Computed values

| compound | symmetry | case | functional | remark | result |
|---|---|---|---|---|---|
| monoclinic HfO₂ | - | As_Hf defect, ground-state structure at each charge state q | DD-r²SCAN | not checked against measurements | transition level above valence band (+1/-1) 2.83 eV; pressure coefficient of the transition level's height above the valence band (+1/-1) 39 meV/GPa; pressure coefficient of the transition level's depth below the conduction band (+1/-1) -31 meV/GPa |
| rutile TiO₂ | P4₂/mnm | Pd_Ti defect | G0W0 from r²SCAN + r²SCAN relaxation energies | less sure for a partly filled d or f shell; a lower state may be missing; a charge may not be stable; the host's gap is unsure; a doubtful quasiparticle; not converged with the cell's size; not checked against measurements | transition level above valence band (-3/-4) 3.01 eV |
| w-AlN | - | Ir_Al defect | DD-RSH-CAM | spin-orbit coupling matters here, and is left out; less sure for a partly filled d or f shell; a charge may not be stable | transition level above valence band (-3/-4) 6.17 eV; transition level below conduction band (-3/-4) 0.23 eV |
| ferroelectric LiNbO₃ | R3c | Cu_Li defect | r²SCAN with HSE06 band edges | less sure for a partly filled d or f shell; the host's gap is unsure; this method missed its lab check | transition level above valence band (+2/+1) 2.04 eV; transition level below conduction band (+2/+1) 2.99 eV; transition level above valence band (+1/0) 3.01 eV; transition level below conduction band (+1/0) 2.02 eV |
| beta-Ga2O3 | C2/m | vacancy of O next to a vacancy of O, on the O site with 3 Ga neighbours at a mean 1.91 Å and the O site with 3 Ga neighbours at a mean 1.87 Å, net spin 1 μB at charge +1 and 0 μB at charge 0, in a metastable form at charge 0 | HSE06 | one charge is never the lowest (negative U) | transition level above valence band (+1/0) 3.28 eV; transition level below conduction band (+1/0) 0.93 eV |
| As-for-N substitution in a suspended h-BN monolayer | - | - | r²SCAN+rVV10 | such values missed their lab check | transition level above valence band (0/-1) 5.21 eV; transition level relative to the vacuum level (0/-1) -0.83 eV |
| Sn_Te point defect in suspended monolayer 2H-MoTe₂ | - | - | r²SCAN+rVV10 + spin-orbit coupling | such values missed their lab check | transition level above valence band (+1/0) -0.20 eV; transition level below conduction band (+1/0) 1.23 eV; transition level relative to the vacuum level (+1/0) -5.14 eV; transition level above valence band (0/-1) 0.62 eV; transition level below conduction band (0/-1) 0.42 eV; transition level relative to the vacuum level (0/-1) -4.33 eV |
| β-Si₃N₄ | - | Sb_N defect, 3-fold Si-coordinated N site, mean distance 1.74 Å, total magnetic moment 1 μB for q = +3 and 0 μB for q = +2, metastable configuration for q = +2 | DD-r²SCAN | it has rearranged away from the named sites | transition level above valence band (+3/+2) 1.02 eV; transition level below conduction band (+3/+2) 5.93 eV |
| 3C-SiC | F-43m | Ag on C's site | HSE06 + a hydrogenic model with r²SCAN's band mass | less sure for a partly filled d or f shell | transition level above valence band (+1/0) 2.19 eV; transition level below conduction band (+1/0) 0.04 eV |
| α-quartz SiO₂ | - | Hᵢ-Fᵢ associate, N↑ − N↓ equivalent to 1 μB at q = +1 and 0 μB at q = 0, higher-lying local minimum at q = 0 | HSE06 | - | transition level above valence band (+1/0) 0.54 eV; transition level below conduction band (+1/0) 7.29 eV |
| Re on S's site in free-standing monolayer 2H-MoS2 | - | - | rev-vdW-DF2 | such values missed their lab check | transition level above valence band (+1/0) 0.14 eV; transition level below conduction band (+1/0) 1.58 eV; transition level relative to the vacuum level (+1/0) -6.02 eV; transition level above valence band (0/-1) 1.78 eV; transition level below conduction band (0/-1) -0.05 eV; transition level relative to the vacuum level (0/-1) -4.38 eV |
| Sn on Mo's site in free-standing monolayer 2H-MoSe2 | - | - | r²SCAN+rVV10 + spin-orbit coupling | such values missed their lab check | transition level above valence band (+1/0) 0.08 eV; transition level below conduction band (+1/0) 1.39 eV; transition level relative to the vacuum level (+1/0) -5.40 eV; transition level above valence band (0/-1) 0.81 eV; transition level below conduction band (0/-1) 0.66 eV; transition level relative to the vacuum level (0/-1) -4.67 eV |
| wurtzite BeO | - | Ru_Be defect | r²SCAN with HSE06 band edges | less sure for a partly filled d or f shell; an unsure finite-size correction; the carriers may be the host's own; a charge may not be stable; the host's gap may be too narrow | transition level above valence band (+3/+2) 0.57 eV; transition level below conduction band (+3/+2) 8.99 eV |
| vacancy of Pt beside a vacancy of Se in free-standing monolayer 1T-PtSe2 | - | - | r²SCAN+rVV10 + spin-orbit coupling | such values missed their lab check | transition level above valence band (+1/0) 0.03 eV; transition level below conduction band (+1/0) 1.36 eV; transition level relative to the vacuum level (+1/0) -5.72 eV; transition level above valence band (0/-1) 1.11 eV; transition level below conduction band (0/-1) 0.28 eV; transition level relative to the vacuum level (0/-1) -4.64 eV |
| zinc-blende GaSb | F4̄3m | Ru_Ga defect | r²SCAN+rVV10 with HSE06 band edges | an unsure finite-size correction; spin-orbit coupling matters here, and is left out; less sure for a partly filled d or f shell; a charge may not be stable; not converged with the cell's size | transition level above valence band (0/-1) 0.81 eV; transition level below conduction band (0/-1) 0.07 eV |
| C-type Y₂O₃ | - | Pt_Y defect, 24d site, 6-fold O coordination, mean distance 2.28 Å | DD-RSH-CAM | spin-orbit coupling matters here, and is left out; less sure for a partly filled d or f shell; the host's gap may be too wide | transition level above valence band (-1/-3) 4.95 eV; transition level below conduction band (-1/-3) 2.13 eV |
| Sn atom dissolved interstitially in amorphous Al₂O₃ | - | lowest-energy site per supercell, averaged over supercells | PBEsol on r²SCAN geometries | not checked against measurements; a learned potential made the glass; this method may prefer other sites | transition level above valence band (+4/+2) 0.43 eV; transition level above valence band (+2/0) 2.80 eV |
| zinc-blende ZnS | F-43m | vacancy of Zn next to a vacancy of Zn, in its lowest form at each charge | DD-r²SCAN | the pair may not be bound; not checked against measurements | transition level above valence band (-2/-3) 2.13 eV; pressure coefficient of the transition level's height above the valence band (-2/-3) -21 meV/GPa; pressure coefficient of the transition level's depth below the conduction band (-2/-3) 82 meV/GPa |
| free-standing BiOCl monolayer with O at the Cl site | - | - | rev-vdW-DF2 | such values missed their lab check | transition level above valence band (0/-1) 0.51 eV; transition level below conduction band (0/-1) 2.24 eV; transition level relative to the vacuum level (0/-1) -7.15 eV |
| S on Se's site in free-standing monolayer PdSe2 (pentagonal) | - | - | HSE06 | the carrier is lower when delocalised; such values missed their lab check | transition level above valence band (0/-1) 2.76 eV; transition level below conduction band (0/-1) -0.55 eV; transition level relative to the vacuum level (0/-1) -3.21 eV |
| rhombohedral Bi₂Te₃ | - | Cr_Bi defect | r²SCAN+rVV10 with HSE06 band edges | spin-orbit coupling matters here, and is left out; less sure for a partly filled d or f shell; a charge may not be stable; this method missed its lab check | transition level above valence band (0/-1) 0.81 eV; transition level below conduction band (0/-1) 0.03 eV |
| red copper oxide | Pn-3m, cubic | B dopant on a Cu site | r²SCAN with HSE06 band edges | spin-orbit coupling matters here, and is left out; the carriers probably lie mostly on the host's atoms | transition level above valence band (+2/+1) 0.39 eV; transition level below conduction band (+2/+1) 1.64 eV; transition level above valence band (+1/0) 0.95 eV; transition level below conduction band (+1/0) 1.08 eV |
| an extra Ru atom in amorphous silicon oxycarbide with 9% C and no H | - | mean over cells' lowest sites | r²SCAN+rVV10 on r²SCAN geometries | not checked against measurements; the glass is a bond-switching model; inside a band | transition level above valence band (+3/+2) -0.40 eV |
| zinc-blende ZnSe | - | Ge_Se defect | DD-RSH-CAM | - | transition level above valence band (+2/0) 1.06 eV; transition level below conduction band (+2/0) 2.02 eV; transition level above valence band (0/-1) 1.82 eV; transition level below conduction band (0/-1) 1.26 eV; transition level above valence band (-1/-2) 2.45 eV; transition level below conduction band (-1/-2) 0.63 eV |
| Cu atom dissolved interstitially in amorphous SiO₂ | - | lowest-energy site per supercell, averaged over supercells | HSE06 on r²SCAN geometries | not checked against measurements; a learned potential made the glass | transition level above valence band (+2/+1) 1.06 eV; transition level above valence band (+1/-1) 5.30 eV |
| GeSi3 | P-4m2 | interstitial Zn, an ordered alloy | r²SCAN with HSE06 band edges | a lower state may be missing; this method missed its lab check | transition level above valence band (+1/0) 0.46 eV; transition level below conduction band (+1/0) 0.46 eV |
| hafnon (HfSiO₄) | - | Mo_Si defect | DD-RSH-CAM | less sure for a partly filled d or f shell | transition level above valence band (-1/-3) 7.67 eV; transition level below conduction band (-1/-3) 1.19 eV |
| vacancy of Hf beside a vacancy of S in free-standing monolayer 1T-HfS2 | - | - | dielectric-dependent range-separated hybrid r²SCAN | such values missed their lab check | transition level above valence band (+2/0) 0.93 eV; transition level below conduction band (+2/0) 2.13 eV; transition level relative to the vacuum level (+2/0) -6.57 eV; transition level above valence band (0/-2) 1.99 eV; transition level below conduction band (0/-2) 1.06 eV; transition level relative to the vacuum level (0/-2) -5.50 eV |
| cristobalite-like GeSe2 | I-42d | As on Se's site | HSE06 | the host's gap may be too narrow; not checked against measurements | transition level above valence band (+1/0) 0.45 eV; transition level below conduction band (+1/0) 2.02 eV; transition level above valence band (0/-1) 1.37 eV; transition level below conduction band (0/-1) 1.11 eV |
| alpha-Al2O3 | R-3c | Si on Al's site next to a vacancy of Al, in its lowest form at each charge | DD-r²SCAN | not checked against measurements | transition level above valence band (0/-1) 2.41 eV; pressure coefficient of the transition level's height above the valence band (0/-1) 0 meV/GPa; pressure coefficient of the transition level's depth below the conduction band (0/-1) 50 meV/GPa |
| cubic GaAs | - | Auᵢ defect | G0W0 from r²SCAN + r²SCAN relaxation energies | a lower state may be missing; spin-orbit coupling matters here, and is left out; less sure for a partly filled d or f shell; not converged with the cell's size; not checked against measurements | transition level above valence band (+1/-1) 1.28 eV |
| interstitial O in amorphous Ga-Zn oxide (Ga:Zn = 1:2) | - | at a site where it rests at charge 0 as a peroxide ion, with O bonded to Zn at 1.97 Å, Zn at 2.04 Å, Zn at 2.20 Å, and O bonded to Zn at 2.01 Å, Ga at 2.20 Å, Zn at 2.50 Å | r2SCAN | a learned potential made the glass; not checked against measurements, and a related check on crystals missed; one site in one model; includes a lasting rearrangement of the glass | transition level above valence band (0/-2) 0.81 eV |